| Crystal | Symmetry | System | Functional | Remark | Result |
|---|---|---|---|---|---|
| orthorhombic Nb2BaO6 | C222_1 | (011) face | band alignment (HSE06, as a correction to r2SCAN) | from the mean of two faces 0.9 eV apart; about 1.0 eV more on a face of like energy | HSE06 conduction band offset relative to cubic SiC 1.28 eV |
| gamma-Ca2SiO4 | Pnma | (100) surface | band alignment (HSE06, as a correction to r2SCAN) | - | HSE06 conduction band offset relative to cubic SiC 4.76 eV; HSE06 hole injection barrier from cubic SiC -1.06 eV; lowest carrier injection barrier from cubic-phase SiC calculated with HSE06 for the lowest-energy facet -1.06 eV |
| Ta3AgO8 | Ibam | (011) face | band alignment (HSE06, as a correction to r2SCAN) | - | HSE06 conduction band offset relative to cubic SiC -0.09 eV; HSE06 hole injection barrier from cubic SiC 1.58 eV; lowest carrier injection barrier from cubic-phase SiC calculated with HSE06 for the lowest-energy facet -0.09 eV |
| ordered In0.5GaAl0.5O3 | P2_1/m | (100) face, against: SiC | band alignment (HSE06, as a correction to r2SCAN) | - | HSE06 conduction band offset relative to cubic SiC 0.71 eV; HSE06 hole injection barrier from cubic SiC 1.05 eV; lowest carrier injection barrier from cubic-phase SiC calculated with HSE06 for the lowest-energy facet 0.71 eV |